{"compound": "VCl3", "space_group": "P-1", "system": "at 300 K", "method": "r2SCAN+U+rVV10", "intragranular κ_lat along the a axis (grain size 100 nm) [W/m·K]": 4.2, "κL along b in a single 100 nm grain [W/m·K]": 4.1, "κL along c in a single 100 nm grain [W/m·K]": 1.6}
{"compound": "SrGe₃S₄", "space_group": "Pm", "system": "temp. 600 K", "method": "r²SCAN", "intragranular κ_lat along the a axis (grain size 100 nm) [W/m·K]": 0.64, "κL along b in a single 100 nm grain [W/m·K]": 1.5, "κL along c in a single 100 nm grain [W/m·K]": 0.63}
{"compound": "itsiite (CaBa₂Si₄B₂O₁₄)", "system": "temp. 600 K", "method": "r²SCAN", "intragranular κ_lat along the a axis (grain size 100 nm) [W/m·K]": 1.5, "κL along b in a single 100 nm grain [W/m·K]": 1.5, "κL along c in a single 100 nm grain [W/m·K]": 1.2}
{"compound": "MoGaMnO₆", "space_group": "P4₂nm", "system": "temp. 600 K", "method": "r2SCAN+U", "intragranular κ_lat along the a axis (grain size 100 nm) [W/m·K]": 5.5, "κL along b in a single 100 nm grain [W/m·K]": 5.5, "κL along c in a single 100 nm grain [W/m·K]": 5.9}
{"compound": "IrBa₆P₂Br₃", "space_group": "C2/m", "system": "temp. 600 K", "method": "r2SCAN+rVV10", "intragranular κ_lat along the a axis (grain size 100 nm) [W/m·K]": 0.74, "κL along b in a single 100 nm grain [W/m·K]": 0.69, "κL along c in a single 100 nm grain [W/m·K]": 0.51}
{"compound": "Sr2AgAuO4", "space_group": "C2/m", "system": "at 300 K", "method": "r²SCAN", "intragranular κ_lat along the a axis (grain size 100 nm) [W/m·K]": 5.5, "κL along b in a single 100 nm grain [W/m·K]": 3.5, "κL along c in a single 100 nm grain [W/m·K]": 3.5}
{"compound": "titanite-type CaSi₂O₅", "space_group": "C2/c", "system": "temp. 300 K", "method": "r²SCAN", "intragranular κ_lat along the a axis (grain size 100 nm) [W/m·K]": 7.0, "κL along b in a single 100 nm grain [W/m·K]": 7.2, "κL along c in a single 100 nm grain [W/m·K]": 7.7}
{"compound": "MgMn2GaO6", "space_group": "P1", "system": "at 600 K", "method": "r2SCAN+U", "intragranular κ_lat along the a axis (grain size 100 nm) [W/m·K]": 4.1, "κL along b in a single 100 nm grain [W/m·K]": 4.1, "κL along c in a single 100 nm grain [W/m·K]": 4.2}
{"compound": "Ho₂O₂CN₂", "space_group": "P3̄m1", "system": "temp. 300 K", "method": "r²SCAN", "intragranular κ_lat along the a axis (grain size 100 nm) [W/m·K]": 7.8, "κL along b in a single 100 nm grain [W/m·K]": 7.8, "κL along c in a single 100 nm grain [W/m·K]": 3.9}
{"compound": "O1-CoO2", "space_group": "P-3m1", "system": "at 300 K", "method": "r2SCAN+U+rVV10", "intragranular κ_lat along the a axis (grain size 100 nm) [W/m·K]": 100, "κL along b in a single 100 nm grain [W/m·K]": 100, "κL along c in a single 100 nm grain [W/m·K]": 2.5}
{"compound": "GaMnYO₅", "space_group": "Pbam", "system": "temp. 300 K", "method": "r2SCAN+U", "intragranular κ_lat along the a axis (grain size 100 nm) [W/m·K]": 4.6, "κL along b in a single 100 nm grain [W/m·K]": 6.3, "κL along c in a single 100 nm grain [W/m·K]": 8.2}
{"compound": "SiTe", "space_group": "Cmc21", "system": "at 600 K", "method": "r2SCAN+rVV10", "intragranular κ_lat along the a axis (grain size 100 nm) [W/m·K]": 4.4, "κL along b in a single 100 nm grain [W/m·K]": 0.47, "κL along c in a single 100 nm grain [W/m·K]": 5.5}
{"compound": "CrPSe₂S₂", "space_group": "C2/m", "system": "temp. 300 K", "method": "r2SCAN+rVV10", "intragranular κ_lat along the a axis (grain size 100 nm) [W/m·K]": 6.2, "κL along b in a single 100 nm grain [W/m·K]": 4.8, "κL along c in a single 100 nm grain [W/m·K]": 0.82}
{"compound": "HgGaSbTe", "space_group": "R3m", "system": "at 300 K", "method": "r2SCAN+rVV10", "intragranular κ_lat along the a axis (grain size 100 nm) [W/m·K]": 1.8, "κL along b in a single 100 nm grain [W/m·K]": 1.8, "κL along c in a single 100 nm grain [W/m·K]": 0.86}
{"compound": "Ca5MgS6", "space_group": "C2/m", "system": "at 600 K", "method": "r²SCAN", "intragranular κ_lat along the a axis (grain size 100 nm) [W/m·K]": 3.1, "κL along b in a single 100 nm grain [W/m·K]": 3.0, "κL along c in a single 100 nm grain [W/m·K]": 3.1}
{"compound": "Ge₃O₄", "space_group": "P4₂/mbc", "system": "temp. 600 K", "method": "r²SCAN", "intragranular κ_lat along the a axis (grain size 100 nm) [W/m·K]": 2.5, "κL along b in a single 100 nm grain [W/m·K]": 2.5, "κL along c in a single 100 nm grain [W/m·K]": 5.0}